When Rb4HCl3 (space group #123) (biaxial ε∥ = -1%, (100) plane) is calculated with PET-MAD-S 1.6 (machine-learned potential), the volume is 34 Å³/atom.

When PdPtIr2Si4 (space group #6) (biaxial ε∥ = -2.4%, (001) plane) is calculated with PBEsol, the volume is 14 Å³/atom.